Relaxed structures from a DFT study of these cases:
- a layer of atomic F on the Si/Ti-terminated C54-TiSi2(131) surface; axes a < b < c, 9.5 F atoms/nm²
- subsurface interstitial F under the Si/Ti-terminated C54-TiSi2(131) surface; axes a < b < c
- inward diffusion of F at the Si/Ti-terminated C54-TiSi2(131) surface; axes a < b < c
- outward diffusion of F at the Si/Ti-terminated C54-TiSi2(131) surface; axes a < b < c
- the transition state for diffusion of F into the Si/Ti-terminated C54-TiSi2(131) surface; axes a < b < c

They can include metastable forms, forms that only their symmetry keeps from distorting, and reference structures, such as a clean host or a free molecule. Many lattices were held, and may come from another functional. Learned potentials proposed many of the starting structures, and made any amorphous part.

A slab (7 F, 40 Si and 20 Ti atoms), relaxed in rev-vdW-DF2 with the first 18 atoms held:
67
Lattice="8.3057 0 0 -4.139 8.8658 0 0 0 23.3" pbc="T T F"
Si -1.577 3.965 5.5
Si 1.216 3.954 5.54
Ti 3.972 3.96 5.52
Ti -2.25 8.393 5.52
Si 0.507 8.398 5.5
Si 3.299 8.387 5.54
Si 0.493 1.588 6.075
Si 3.285 1.577 6.115
Ti 6.042 1.582 6.095
Ti -0.18 6.015 6.095
Si 2.576 6.021 6.075
Si 5.368 6.01 6.115
Ti -0.194 3.316 7.821
Si 2.562 3.321 7.801
Si 5.355 3.31 7.841
Si -0.868 7.743 7.841
Ti 1.889 7.749 7.821
Si 4.646 7.754 7.801
Si 4.606 0.957 8.324
Si -1.617 5.39 8.322
Ti 1.869 0.944 8.375
Si 7.428 0.932 8.381
Si 1.206 5.363 8.386
Ti 3.957 5.376 8.38
Si 1.193 2.668 10.146
Ti 3.953 2.665 10.118
Si 6.709 2.674 10.08
Ti -2.273 7.094 10.12
Si 0.481 7.105 10.071
Si 3.278 7.1 10.144
Si 0.477 0.314 10.662
Si 3.266 0.282 10.696
Ti 5.999 0.305 10.674
Ti -0.222 4.739 10.678
Si 2.559 4.737 10.664
Si 5.35 4.713 10.709
Si 2.557 2.021 12.369
Si 5.353 2.036 12.445
Ti -0.227 2.051 12.413
Si 4.644 6.445 12.395
Ti 1.84 6.474 12.374
Si -0.869 6.461 12.455
Si 1.198 4.088 12.926
Si 3.272 8.512 12.872
Si 0.476 8.555 12.906
Si -1.615 4.137 12.969
Ti 3.944 4.07 13.144
Ti -2.297 8.508 13.126
Si 6.783 1.309 14.613
Si 1.208 1.541 14.646
Si 0.517 5.778 14.61
Si 3.223 5.99 14.595
Ti 3.919 1.357 14.675
Ti -2.312 5.849 14.745
Si 2.402 3.652 15.221
Si -0.773 7.829 15.172
Si 4.425 8.155 15.25
Si 5.413 3.351 15.296
Ti -0.279 3.448 15.384
Ti 1.77 7.885 15.435
F 5.313 4.668 16.422
F 4.693 2.237 16.466
F -1.519 6.92 16.466
F 2.58 3.758 16.844
F -3.67 8.242 16.871
F -0.425 3.483 17.163
F 1.71 7.836 17.216

A slab (7 F, 40 Si and 20 Ti atoms), relaxed in rev-vdW-DF2 with the first 18 atoms held:
67
Lattice="8.3057 0 0 -4.139 8.8658 0 0 0 23.3" pbc="T T F"
Si -1.577 3.965 5.5
Si 1.216 3.954 5.54
Ti 3.972 3.96 5.52
Ti -2.25 8.393 5.52
Si 0.507 8.398 5.5
Si 3.299 8.387 5.54
Si 0.493 1.588 6.075
Si 3.285 1.577 6.115
Ti 6.042 1.582 6.095
Ti -0.18 6.015 6.095
Si 2.576 6.021 6.075
Si 5.368 6.01 6.115
Ti -0.194 3.316 7.821
Si 2.562 3.321 7.801
Si 5.355 3.31 7.841
Si -0.868 7.743 7.841
Ti 1.889 7.749 7.821
Si 4.646 7.754 7.801
Si 4.604 0.958 8.32
Si -1.615 5.391 8.324
Ti 1.871 0.943 8.378
Si 7.429 0.929 8.377
Si 1.204 5.362 8.376
Ti 3.953 5.374 8.378
Si 1.19 2.667 10.146
Ti 3.954 2.658 10.128
Si 6.71 2.67 10.065
Ti -2.267 7.092 10.13
Si 0.493 7.104 10.073
Si 3.276 7.097 10.144
Si 0.475 0.304 10.652
Si 3.271 0.277 10.7
Ti 6.004 0.306 10.67
Ti -0.228 4.743 10.681
Si 2.556 4.743 10.668
Si 5.347 4.709 10.698
Ti -0.232 2.026 12.392
Si 2.558 2.017 12.387
Si 4.619 6.446 12.374
Si -0.868 6.47 12.442
Ti 1.841 6.468 12.415
Si 5.361 2.034 12.456
Si -1.589 4.132 12.875
Si 1.18 4.075 12.903
Si 3.269 8.496 12.901
Si 0.49 8.576 12.929
Ti 3.931 4.074 13.126
Ti -2.316 8.513 13.074
Si 6.814 1.268 14.627
Si 1.179 1.531 14.607
Si 3.278 5.961 14.618
Ti 3.899 1.366 14.731
Si 0.557 5.706 14.702
Ti -2.299 5.739 14.814
Si -0.769 7.77 14.985
Si 5.484 3.258 15.069
Si 2.376 3.644 15.234
Si 4.517 8.096 15.268
Ti -0.305 3.413 15.44
Ti 1.844 7.851 15.383
F -0.781 8.861 16.348
F 4.721 2.461 16.423
F -2.407 5.75 16.634
F 2.556 3.772 16.854
F -3.484 8.222 16.863
F -0.401 3.327 17.213
F 1.822 7.885 17.166

A slab (7 F, 40 Si and 20 Ti atoms), relaxed in rev-vdW-DF2 with the first 18 atoms held:
67
Lattice="8.3057 0 0 -4.139 8.8658 0 0 0 23.3" pbc="T T F"
Si -1.577 3.965 5.5
Si 1.216 3.954 5.54
Ti 3.972 3.96 5.52
Ti -2.25 8.393 5.52
Si 0.507 8.398 5.5
Si 3.299 8.387 5.54
Si 0.493 1.588 6.075
Si 3.285 1.577 6.115
Ti 6.042 1.582 6.095
Ti -0.18 6.015 6.095
Si 2.576 6.021 6.075
Si 5.368 6.01 6.115
Ti -0.194 3.316 7.821
Si 2.562 3.321 7.801
Si 5.355 3.31 7.841
Si -0.868 7.743 7.841
Ti 1.889 7.749 7.821
Si 4.646 7.754 7.801
Si 4.608 0.956 8.329
Si -1.613 5.388 8.325
Ti 1.869 0.943 8.384
Si 7.432 0.93 8.387
Si 1.207 5.363 8.376
Ti 3.959 5.375 8.378
Ti 3.945 2.664 10.121
Si 6.713 2.669 10.082
Ti -2.277 7.1 10.112
Si 0.479 7.103 10.064
Si 3.279 7.105 10.135
Si 1.192 2.663 10.161
Si 0.474 0.316 10.68
Si 3.268 0.281 10.705
Ti 5.998 0.3 10.67
Ti -0.22 4.736 10.681
Si 2.555 4.742 10.659
Si 5.353 4.713 10.708
Si 2.568 2.022 12.391
Si -0.872 6.478 12.446
Ti 1.839 6.485 12.361
Si 4.635 6.464 12.373
Ti -0.201 2.031 12.466
Si 5.384 2.032 12.451
Si -1.595 4.122 12.944
Si 1.215 4.101 12.918
Si 3.25 8.523 12.897
Si 0.471 8.56 12.925
Ti 3.953 4.085 13.111
Ti -2.3 8.518 13.188
Si 6.714 1.352 14.623
Si 0.512 5.788 14.585
Si 3.219 5.96 14.594
Ti 3.963 1.406 14.682
Ti -2.307 5.836 14.685
Si 1.3 1.517 14.836
Si 5.447 3.419 15.224
Si 2.444 3.649 15.195
Si -0.779 7.867 15.232
Si 4.408 8.021 15.21
Ti -0.3 3.507 15.513
Ti 1.773 7.885 15.465
F 0.742 1.73 16.473
F 4.687 2.435 16.481
F -1.525 6.837 16.45
F 2.587 3.902 16.81
F -3.732 8.014 16.84
F -0.505 3.967 17.229
F 1.679 7.784 17.24

A slab (7 F, 40 Si and 20 Ti atoms), relaxed in rev-vdW-DF2 with the first 18 atoms held:
67
Lattice="8.3057 0 0 -4.139 8.8658 0 0 0 23.3" pbc="T T F"
Si -1.577 3.965 5.5
Si 1.216 3.954 5.54
Ti 3.972 3.96 5.52
Ti -2.25 8.393 5.52
Si 0.507 8.398 5.5
Si 3.299 8.387 5.54
Si 0.493 1.588 6.075
Si 3.285 1.577 6.115
Ti 6.042 1.582 6.095
Ti -0.18 6.015 6.095
Si 2.576 6.021 6.075
Si 5.368 6.01 6.115
Ti -0.194 3.316 7.821
Si 2.562 3.321 7.801
Si 5.355 3.31 7.841
Si -0.868 7.743 7.841
Ti 1.889 7.749 7.821
Si 4.646 7.754 7.801
Si 4.606 0.957 8.318
Si -1.614 5.391 8.321
Ti 1.871 0.943 8.373
Si 7.424 0.932 8.383
Si 1.203 5.365 8.386
Ti 3.955 5.375 8.373
Si 1.19 2.663 10.146
Ti 3.953 2.661 10.115
Si 6.708 2.672 10.084
Ti -2.27 7.092 10.12
Si 0.477 7.109 10.075
Si 3.268 7.098 10.127
Si 0.474 0.301 10.668
Si 3.26 0.282 10.695
Ti 6.007 0.302 10.677
Ti -0.22 4.74 10.68
Si 2.562 4.734 10.665
Si 5.348 4.711 10.697
Ti -0.239 2.049 12.401
Si 2.55 2.019 12.378
Si 5.356 2.025 12.446
Si 4.64 6.434 12.382
Ti 1.83 6.473 12.368
Si -0.874 6.458 12.456
Si 1.19 4.082 12.931
Si 3.294 8.486 12.936
Si 0.48 8.556 12.944
Si -1.621 4.14 12.966
Ti 3.941 4.056 13.122
Ti -2.261 8.509 13.07
Si 6.7 1.358 14.559
Si 1.167 1.496 14.63
Si 0.51 5.773 14.603
Si 3.187 5.913 14.57
Ti 3.908 1.376 14.701
Ti -2.345 5.861 14.745
Si 4.476 8.046 15.07
Si 2.386 3.587 15.214
Si 5.402 3.371 15.291
Si -0.792 7.813 15.324
Ti -0.29 3.437 15.373
Ti 1.851 7.864 15.39
F 3.131 0.287 16.418
F 5.274 4.702 16.405
F 4.736 2.311 16.485
F -1.488 6.772 16.53
F 2.532 3.74 16.838
F -0.47 3.473 17.15
F 1.749 7.88 17.178

A slab (7 F, 40 Si and 20 Ti atoms), relaxed in rev-vdW-DF2 with the first 18 atoms held:
67
Lattice="8.3057 0 0 -4.139 8.8658 0 0 0 23.3" pbc="T T F"
Si -1.577 3.965 5.5
Si 1.216 3.954 5.54
Ti 3.972 3.96 5.52
Ti -2.25 8.393 5.52
Si 0.507 8.398 5.5
Si 3.299 8.387 5.54
Si 0.493 1.588 6.075
Si 3.285 1.577 6.115
Ti 6.042 1.582 6.095
Ti -0.18 6.015 6.095
Si 2.576 6.021 6.075
Si 5.368 6.01 6.115
Ti -0.194 3.316 7.821
Si 2.562 3.321 7.801
Si 5.355 3.31 7.841
Si -0.868 7.743 7.841
Ti 1.889 7.749 7.821
Si 4.646 7.754 7.801
Si 4.604 0.958 8.319
Si -1.615 5.39 8.319
Ti 1.87 0.944 8.371
Si 7.422 0.934 8.378
Si 1.204 5.364 8.384
Ti 3.956 5.375 8.371
Si 1.197 2.664 10.149
Ti 3.951 2.665 10.12
Si 6.709 2.67 10.085
Ti -2.273 7.097 10.118
Si 0.47 7.108 10.065
Si 3.268 7.099 10.122
Si 0.475 0.309 10.661
Si 3.251 0.291 10.703
Ti 6.001 0.303 10.684
Ti -0.216 4.734 10.684
Si 2.567 4.732 10.666
Si 5.352 4.713 10.693
Ti -0.236 2.047 12.405
Si 2.538 2.018 12.43
Si 5.359 2.038 12.444
Si 4.642 6.431 12.375
Ti 1.828 6.463 12.357
Si -0.875 6.465 12.452
Si 1.187 4.071 12.924
Si 3.285 8.496 12.89
Si 0.486 8.569 12.889
Si -1.604 4.136 12.98
Ti 3.948 4.061 13.123
Ti -2.283 8.523 13.078
Si 6.727 1.349 14.574
Si 0.526 5.745 14.629
Si 3.167 5.912 14.559
Ti 3.908 1.307 14.746
Ti -2.343 5.85 14.733
Si 1.255 1.378 14.97
Si 4.406 8.018 14.998
Si -0.73 7.763 15.12
Si 2.407 3.628 15.202
Si 5.401 3.335 15.281
Ti -0.244 3.41 15.384
Ti 1.827 7.874 15.433
F 2.303 1.033 16.364
F 5.396 4.676 16.402
F 4.75 2.282 16.5
F -1.582 7.05 16.458
F 2.628 3.837 16.815
F -0.443 3.458 17.158
F 1.822 7.813 17.219

A slab (7 F, 40 Si and 20 Ti atoms), relaxed in rev-vdW-DF2 with the first 18 atoms held:
67
Lattice="8.3057 0 0 -4.139 8.8658 0 0 0 23.3" pbc="T T F"
Si -1.577 3.965 5.5
Si 1.216 3.954 5.54
Ti 3.972 3.96 5.52
Ti -2.25 8.393 5.52
Si 0.507 8.398 5.5
Si 3.299 8.387 5.54
Si 0.493 1.588 6.075
Si 3.285 1.577 6.115
Ti 6.042 1.582 6.095
Ti -0.18 6.015 6.095
Si 2.576 6.021 6.075
Si 5.368 6.01 6.115
Ti -0.194 3.316 7.821
Si 2.562 3.321 7.801
Si 5.355 3.31 7.841
Si -0.868 7.743 7.841
Ti 1.889 7.749 7.821
Si 4.646 7.754 7.801
Si 4.61 0.96 8.325
Si -1.615 5.387 8.316
Ti 1.871 0.939 8.374
Si 7.419 0.934 8.382
Si 1.205 5.364 8.367
Ti 3.948 5.375 8.362
Si 1.187 2.663 10.132
Ti 3.953 2.663 10.133
Si 6.704 2.662 10.09
Ti -2.268 7.103 10.098
Si 0.484 7.1 10.081
Si 3.266 7.1 10.122
Si 2.549 4.738 10.636
Si 0.477 0.297 10.671
Si 3.257 0.283 10.705
Ti 6.002 0.301 10.7
Ti -0.228 4.724 10.678
Si 5.348 4.724 10.69
Si 4.642 6.47 12.35
Ti -0.22 2.039 12.39
Si 2.539 2.017 12.43
Si -0.874 6.436 12.44
Ti 1.875 6.442 12.409
Si 5.327 2.032 12.511
Si 1.148 4.077 12.892
Ti 3.901 4.115 12.929
Si 0.49 8.534 12.943
Si -1.68 4.082 12.96
Si 3.273 8.52 13.009
Ti -2.271 8.499 13.056
Si 6.668 1.473 14.56
Si 0.49 5.84 14.6
Si 3.258 5.836 14.647
Si 1.155 1.427 14.681
Ti 4.047 1.365 14.839
Ti -2.281 5.756 14.756
Si 2.452 3.553 15.082
Si 4.485 7.954 15.073
Si -0.825 7.866 15.208
Ti 1.866 7.894 15.254
Ti -0.236 3.489 15.474
F -1.999 4.398 16.104
F 3.461 2.953 16.357
F -1.517 7.191 16.622
F 0.235 3.338 17.205
Si 4.85 0.719 17.256
F 1.705 8.162 17.32
F 5.826 1.77 17.986
F 3.749 0.359 18.372

A slab (7 F, 40 Si and 20 Ti atoms), relaxed in rev-vdW-DF2 with the first 18 atoms held:
67
Lattice="8.3057 0 0 -4.139 8.8658 0 0 0 23.3" pbc="T T F"
Si -1.577 3.965 5.5
Si 1.216 3.954 5.54
Ti 3.972 3.96 5.52
Ti -2.25 8.393 5.52
Si 0.507 8.398 5.5
Si 3.299 8.387 5.54
Si 0.493 1.588 6.075
Si 3.285 1.577 6.115
Ti 6.042 1.582 6.095
Ti -0.18 6.015 6.095
Si 2.576 6.021 6.075
Si 5.368 6.01 6.115
Ti -0.194 3.316 7.821
Si 2.562 3.321 7.801
Si 5.355 3.31 7.841
Si -0.868 7.743 7.841
Ti 1.889 7.749 7.821
Si 4.646 7.754 7.801
Si 4.603 0.959 8.321
Si -1.614 5.391 8.322
Ti 1.869 0.944 8.371
Si 7.427 0.934 8.377
Si 1.205 5.363 8.387
Ti 3.959 5.374 8.375
Ti 3.951 2.663 10.126
Si 6.714 2.675 10.08
Ti -2.277 7.098 10.118
Si 0.469 7.106 10.068
Si 3.271 7.099 10.12
Si 1.199 2.665 10.156
Si 0.483 0.316 10.657
Si 3.259 0.288 10.704
Ti 6.007 0.303 10.673
Ti -0.21 4.733 10.69
Si 2.563 4.73 10.67
Si 5.352 4.711 10.704
Si 2.538 2.025 12.413
Ti -0.215 2.056 12.415
Si 4.634 6.433 12.396
Ti 1.826 6.464 12.35
Si 5.376 2.024 12.453
Si -0.877 6.463 12.451
Si 3.262 8.527 12.827
Si 0.483 8.543 12.905
Si -1.61 4.136 12.974
Si 1.197 4.086 13
Ti 3.959 4.058 13.127
Ti -2.276 8.529 13.115
Si 6.824 1.339 14.627
Si 0.455 5.824 14.599
Si 3.103 5.856 14.58
Ti 3.982 1.352 14.656
Ti -2.329 5.871 14.749
Si 4.33 8 14.905
Si 1.326 1.331 15.149
Si 2.427 3.491 15.211
Si -0.775 7.871 15.208
Si 5.437 3.354 15.295
Ti -0.256 3.48 15.385
Ti 1.826 7.873 15.458
F 5.334 4.694 16.403
F 4.732 2.262 16.477
F -1.654 7.069 16.481
F 1.384 0.978 16.78
F 2.604 3.821 16.811
F -0.443 3.62 17.154
F 1.857 7.799 17.24

A slab (7 F, 40 Si and 20 Ti atoms), relaxed in rev-vdW-DF2 with the first 18 atoms held:
67
Lattice="8.3057 0 0 -4.139 8.8658 0 0 0 23.3" pbc="T T F"
Si -1.577 3.965 5.5
Si 1.216 3.954 5.54
Ti 3.972 3.96 5.52
Ti -2.25 8.393 5.52
Si 0.507 8.398 5.5
Si 3.299 8.387 5.54
Si 0.493 1.588 6.075
Si 3.285 1.577 6.115
Ti 6.042 1.582 6.095
Ti -0.18 6.015 6.095
Si 2.576 6.021 6.075
Si 5.368 6.01 6.115
Ti -0.194 3.316 7.821
Si 2.562 3.321 7.801
Si 5.355 3.31 7.841
Si -0.868 7.743 7.841
Ti 1.889 7.749 7.821
Si 4.646 7.754 7.801
Si 4.607 0.96 8.319
Si -1.613 5.386 8.323
Ti 1.872 0.943 8.385
Si 7.426 0.93 8.388
Si 1.203 5.363 8.371
Ti 3.957 5.377 8.368
Si 1.191 2.665 10.139
Ti 3.953 2.664 10.122
Si 6.711 2.665 10.098
Ti -2.299 7.102 10.088
Si 0.485 7.101 10.059
Si 3.289 7.131 10.102
Si 2.58 4.787 10.585
Si 0.49 0.319 10.697
Si 3.277 0.263 10.677
Ti 6.003 0.298 10.713
Ti -0.21 4.733 10.7
Si 5.356 4.712 10.722
Si -0.992 6.496 12.307
Si 2.652 1.917 12.4
Si 4.615 6.426 12.401
Ti 1.842 6.471 12.351
Ti -0.238 2.027 12.466
Si 5.357 2.051 12.485
Si 1.357 3.894 12.684
Si 3.281 8.476 12.909
Si -1.585 4.171 13.038
Si 0.462 8.531 12.968
Ti -2.29 8.479 13.11
Ti 3.917 4.089 13.214
F 0.649 5.68 13.872
Si 6.636 1.357 14.566
Ti 3.916 1.397 14.707
Si 1.264 1.485 14.747
Si 3.227 6.024 14.688
Ti -2.377 5.914 14.815
Si 4.373 8.163 15.101
Si 2.284 3.664 15.279
Si -0.802 7.91 15.3
Si 5.389 3.423 15.389
Ti -0.337 3.279 15.642
Si 0.464 5.743 15.619
Ti 1.836 7.993 15.707
F 4.644 2.303 16.513
F 5.265 4.747 16.523
F -1.838 7.311 16.607
F 2.58 3.759 16.899
F -0.515 2.971 17.386
F 1.941 8.19 17.474

A slab (7 F, 40 Si and 20 Ti atoms), relaxed in rev-vdW-DF2 with the first 18 atoms held:
67
Lattice="8.3057 0 0 -4.139 8.8658 0 0 0 23.3" pbc="T T F"
Si -1.577 3.965 5.5
Si 1.216 3.954 5.54
Ti 3.972 3.96 5.52
Ti -2.25 8.393 5.52
Si 0.507 8.398 5.5
Si 3.299 8.387 5.54
Si 0.493 1.588 6.075
Si 3.285 1.577 6.115
Ti 6.042 1.582 6.095
Ti -0.18 6.015 6.095
Si 2.576 6.021 6.075
Si 5.368 6.01 6.115
Ti -0.194 3.316 7.821
Si 2.562 3.321 7.801
Si 5.355 3.31 7.841
Si -0.868 7.743 7.841
Ti 1.889 7.749 7.821
Si 4.646 7.754 7.801
Si 4.61 0.955 8.326
Si -1.616 5.39 8.323
Ti 1.866 0.945 8.381
Si 7.43 0.928 8.384
Si 1.203 5.365 8.375
Ti 3.958 5.375 8.372
Ti 3.948 2.668 10.112
Si 6.713 2.663 10.083
Ti -2.273 7.097 10.119
Si 0.479 7.104 10.058
Si 3.287 7.098 10.14
Si 1.181 2.669 10.15
Si 0.484 0.31 10.688
Si 3.277 0.284 10.678
Ti 6.012 0.292 10.694
Ti -0.228 4.74 10.673
Si 2.557 4.731 10.653
Si 5.355 4.71 10.717
Ti 1.81 6.472 12.331
Si 2.562 2.009 12.358
Si 5.365 2.044 12.425
Si 4.62 6.449 12.374
Si -0.873 6.469 12.445
Ti -0.204 2.015 12.483
Si 1.203 4.09 12.912
Si 3.245 8.483 12.934
Si 0.482 8.57 12.885
Si -1.61 4.139 12.959
Ti 3.946 4.067 13.134
Ti -2.29 8.502 13.124
Si 6.699 1.313 14.643
Si 0.512 5.772 14.604
Si 3.092 5.958 14.552
Ti 3.921 1.381 14.653
Ti -2.281 5.874 14.729
Si 1.301 1.599 14.773
F -3.305 7.772 15.034
Si 2.418 3.641 15.242
Si -0.655 7.847 15.208
Si 5.396 3.395 15.335
Ti -0.303 3.464 15.38
Ti 1.837 7.854 15.594
Si 0.01 0.16 16.271
F 5.235 4.75 16.419
F 4.674 2.297 16.504
F -1.499 7.042 16.488
F 2.569 3.836 16.861
F -0.441 3.398 17.172
F 1.482 7.619 17.338

A slab (7 F, 40 Si and 20 Ti atoms), relaxed in rev-vdW-DF2 with the first 18 atoms held:
67
Lattice="8.3057 0 0 -4.139 8.8658 0 0 0 23.3" pbc="T T F"
Si -1.577 3.965 5.5
Si 1.216 3.954 5.54
Ti 3.972 3.96 5.52
Ti -2.25 8.393 5.52
Si 0.507 8.398 5.5
Si 3.299 8.387 5.54
Si 0.493 1.588 6.075
Si 3.285 1.577 6.115
Ti 6.042 1.582 6.095
Ti -0.18 6.015 6.095
Si 2.576 6.021 6.075
Si 5.368 6.01 6.115
Ti -0.194 3.316 7.821
Si 2.562 3.321 7.801
Si 5.355 3.31 7.841
Si -0.868 7.743 7.841
Ti 1.889 7.749 7.821
Si 4.646 7.754 7.801
Si -1.565 5.445 8.2
Si 4.621 0.946 8.33
Ti 1.874 0.944 8.433
Si 7.439 0.918 8.402
Si 1.177 5.375 8.354
Ti 3.931 5.38 8.369
Ti 3.893 2.64 10.049
Si 6.783 2.602 10.12
Si 0.485 7.117 10.11
Si 1.192 2.642 10.241
Si 5.579 4.705 10.232
Ti -2.26 7.1 10.16
Si 3.326 7.087 10.211
Si 2.344 4.821 10.494
Si 0.486 0.307 10.748
Ti -0.222 4.725 10.743
Si 3.286 0.289 10.776
Ti 6.016 0.297 10.779
F 4.565 3.956 11.531
Ti 1.855 6.462 12.428
Si 2.569 2.024 12.482
Ti -0.199 2.068 12.543
Si -0.897 6.45 12.511
Si 4.65 6.484 12.497
Si 5.507 1.899 12.768
Si 1.271 4.096 13.018
Si 0.453 8.511 13.002
Si 3.301 8.485 13.005
Si -1.509 4.142 13.202
Ti -2.26 8.538 13.159
Ti 3.997 4.065 13.491
Si 0.486 5.823 14.71
Si 3.146 5.971 14.742
Ti 3.97 1.386 14.777
Si 6.787 1.372 14.81
Ti -2.342 5.891 14.84
Si 1.285 1.462 14.891
Si 4.422 8.11 15.152
Si -0.777 7.898 15.308
Si 2.377 3.6 15.414
Si 5.436 3.378 15.54
Ti -0.227 3.473 15.559
Ti 1.823 7.912 15.598
F 5.445 4.719 16.623
F -1.631 7.125 16.614
F 4.717 2.281 16.675
F 2.573 3.782 17.03
F -0.41 3.526 17.337
F 1.825 7.863 17.384

A slab (7 F, 40 Si and 20 Ti atoms), relaxed in rev-vdW-DF2 with the first 18 atoms held:
67
Lattice="8.3057 0 0 -4.139 8.8658 0 0 0 23.3" pbc="T T F"
Si -1.577 3.965 5.5
Si 1.216 3.954 5.54
Ti 3.972 3.96 5.52
Ti -2.25 8.393 5.52
Si 0.507 8.398 5.5
Si 3.299 8.387 5.54
Si 0.493 1.588 6.075
Si 3.285 1.577 6.115
Ti 6.042 1.582 6.095
Ti -0.18 6.015 6.095
Si 2.576 6.021 6.075
Si 5.368 6.01 6.115
Ti -0.194 3.316 7.821
Si 2.562 3.321 7.801
Si 5.355 3.31 7.841
Si -0.868 7.743 7.841
Ti 1.889 7.749 7.821
Si 4.646 7.754 7.801
Si 4.607 0.961 8.311
Si -1.613 5.389 8.325
Ti 1.873 0.943 8.365
Si 7.427 0.933 8.379
Si 1.211 5.359 8.387
Ti 3.958 5.376 8.379
Si 6.671 2.694 10.032
Si 1.207 2.666 10.144
Ti 3.949 2.665 10.117
Ti -2.281 7.085 10.131
Si 0.487 7.096 10.084
Si 3.267 7.097 10.14
Si 0.432 0.308 10.594
Si 3.234 0.268 10.661
Ti 6 0.321 10.697
Ti -0.202 4.716 10.713
Si 2.565 4.73 10.704
Si 5.339 4.717 10.718
Ti -0.347 2.13 12.301
Si 3.048 1.907 12.439
Si 4.648 6.435 12.415
Ti 1.864 6.504 12.379
Si 5.484 2.035 12.547
Si -0.823 6.461 12.464
Si 3.327 8.492 12.906
Si -1.607 4.186 13.041
Si 0.523 8.537 12.973
F 1.36 1.552 13.123
Si 1.236 4.178 13.081
Ti 3.973 4.067 13.192
Ti -2.243 8.434 13.17
Si 6.866 1.364 14.641
Si 3.156 5.926 14.6
Si 0.484 5.857 14.662
Ti 4.135 1.307 14.803
Ti -2.314 5.925 14.792
Si 4.417 8.243 15.117
Si 2.453 3.344 15.183
Si -0.789 7.919 15.329
Si 5.509 3.387 15.381
Ti -0.179 3.452 15.463
Ti 1.871 7.874 15.539
Si 1.748 1.069 15.77
F 5.369 4.755 16.443
F 4.862 2.341 16.606
F -1.574 6.986 16.577
F 2.594 3.905 16.739
F -0.414 3.584 17.23
F 1.862 7.758 17.32

A slab (7 F, 40 Si and 20 Ti atoms), relaxed in rev-vdW-DF2 with the first 18 atoms held:
67
Lattice="8.3057 0 0 -4.139 8.8658 0 0 0 23.3" pbc="T T F"
Si -1.577 3.965 5.5
Si 1.216 3.954 5.54
Ti 3.972 3.96 5.52
Ti -2.25 8.393 5.52
Si 0.507 8.398 5.5
Si 3.299 8.387 5.54
Si 0.493 1.588 6.075
Si 3.285 1.577 6.115
Ti 6.042 1.582 6.095
Ti -0.18 6.015 6.095
Si 2.576 6.021 6.075
Si 5.368 6.01 6.115
Ti -0.194 3.316 7.821
Si 2.562 3.321 7.801
Si 5.355 3.31 7.841
Si -0.868 7.743 7.841
Ti 1.889 7.749 7.821
Si 4.646 7.754 7.801
Si 4.622 0.932 8.313
Si -1.608 5.383 8.345
Ti 1.882 0.949 8.421
Si 7.42 0.936 8.408
Si 1.185 5.366 8.369
Ti 3.958 5.374 8.402
Ti 3.938 2.668 10.001
Si 1.086 2.674 10.088
Si 6.679 2.671 10.139
Ti -2.286 7.071 10.143
Si 0.469 7.109 10.102
Si 3.296 7.165 10.157
Si 2.442 4.875 10.523
Si 3.27 0.219 10.731
Si 0.539 0.331 10.744
Ti -0.211 4.721 10.749
Si 5.351 4.715 10.749
Ti 5.981 0.324 10.758
F 3.198 2.789 11.856
Si 4.61 6.402 12.442
Ti 1.831 6.483 12.435
Ti -0.21 2.059 12.51
Si -0.861 6.459 12.519
Si 5.552 1.962 12.769
Si 3.299 8.482 12.916
Si 0.392 8.597 12.939
Si -1.598 4.155 13.056
Si 1.107 4.177 13.137
Ti -2.302 8.492 13.118
Si 2.229 2.041 13.224
Ti 4.015 4.06 13.405
Si 3.148 5.937 14.686
Si 6.811 1.361 14.801
Si 0.433 5.846 14.764
Ti -2.322 5.894 14.839
Ti 4.052 1.374 14.862
Si 4.363 8.168 15.075
Si -0.835 7.948 15.322
Si 1.545 1.231 15.507
Si 5.506 3.388 15.507
Si 2.454 3.556 15.457
Ti -0.17 3.446 15.576
Ti 1.832 7.863 15.588
F 5.44 4.763 16.566
F -1.718 7.124 16.588
F 4.845 2.332 16.713
F 2.701 3.899 17.045
F -0.369 3.556 17.347
F 1.846 7.768 17.369

A slab (7 F, 40 Si and 20 Ti atoms), relaxed in rev-vdW-DF2 with the first 18 atoms held:
67
Lattice="8.3057 0 0 -4.139 8.8658 0 0 0 23.3" pbc="T T F"
Si -1.577 3.965 5.5
Si 1.216 3.954 5.54
Ti 3.972 3.96 5.52
Ti -2.25 8.393 5.52
Si 0.507 8.398 5.5
Si 3.299 8.387 5.54
Si 0.493 1.588 6.075
Si 3.285 1.577 6.115
Ti 6.042 1.582 6.095
Ti -0.18 6.015 6.095
Si 2.576 6.021 6.075
Si 5.368 6.01 6.115
Ti -0.194 3.316 7.821
Si 2.562 3.321 7.801
Si 5.355 3.31 7.841
Si -0.868 7.743 7.841
Ti 1.889 7.749 7.821
Si 4.646 7.754 7.801
Si 4.596 0.95 8.315
Si -1.624 5.394 8.33
Si 1.157 5.37 8.335
Ti 1.877 0.927 8.376
Si 7.394 0.965 8.375
Ti 3.955 5.373 8.416
Si 3.447 7.552 9.895
Si 1.025 2.606 10.004
Ti 3.986 2.616 10.148
Si 6.697 2.67 10.126
Si 0.463 7.099 10.088
Ti -2.254 7.097 10.16
F 2.922 5.889 10.43
Si 3.293 0.272 10.726
Ti 5.972 0.341 10.724
Ti -0.245 4.722 10.736
Si 0.658 0.382 10.835
Si 5.36 4.695 10.76
Si 2.295 4.105 11.24
Ti 1.83 6.407 12.383
Ti -0.186 2.049 12.519
Si 2.619 1.954 12.495
Si 5.404 2.023 12.548
Si -0.854 6.439 12.529
Si 4.697 6.406 12.517
Si 3.282 8.459 12.885
Si -1.619 4.139 13.041
Si 0.492 8.515 12.971
Ti -2.263 8.505 13.117
Si 1.121 4.088 13.328
Ti 3.978 4.057 13.255
Si 6.739 1.34 14.649
Ti 3.976 1.35 14.723
Si 3.119 5.902 14.664
Ti -2.323 5.874 14.828
Si 0.398 5.858 14.757
Si 1.268 1.389 14.907
Si 4.39 8.048 15.05
Si 2.485 3.454 15.318
Si -0.832 7.922 15.312
Si 5.453 3.352 15.421
Ti -0.248 3.41 15.518
Ti 1.826 7.876 15.525
F 5.333 4.712 16.507
F 4.74 2.28 16.596
F -1.681 7.139 16.612
F 2.543 3.79 16.918
F -0.42 3.452 17.299
F 1.838 7.842 17.313
